Computed values

According to DFT-PBE, trigonal CHfMoN (space group P3m1, no. 156) (superlattice with a 1 + 1 repeat) has a volume per atom of 11.5 A^3/atom.
According to DFT-HSE06, a two-dimensional (2D) nanosheet of SSeZr has a computed energy band gap of 1.32 eV.
At the PBE+D3 level, CaLa (space group P4/mmm) (1 + 1 superlattice) shows an electronic density of states near the Fermi level (within about 0.4 eV) of 1.717 states/eV per atom.
According to DFT-PBEsol, monoclinic BrClN$_2$Th$_2$ (space group P2$_1$/m, no. 11) (superlattice with a 2 + 2 repeat) has a bulk modulus K of 79 GPa.
At the r²SCAN+D3(BJ) level, a two-dimensional (2D) nanosheet of InTe (2L, parallel orientation, Te eclipsing Te) shows an EA of 3.91 eV.
According to AM05, rhombohedral ordered Hf$_{0.5}$Zr$_{0.5}$H$_2$ (space group R$\bar{3}$m, no. 166) (remark: doubtful: it includes the strain energy of another functional's geometry) has a formation energy per atom of -0.55 eV/atom.
At the PET-MAD-S 1.6 (machine-learned potential) level, tetragonal ordered CaTe$_{0.5}$Se$_{0.5}$ (space group P4/mmm, no. 123) (superlattice with a 1 + 1 repeat) shows a volume per atom of 29.4 A^3/atom.
According to optB88-vdW, MoTeSe (space group R3m) has a volume per atom of 24.3 A^3/atom.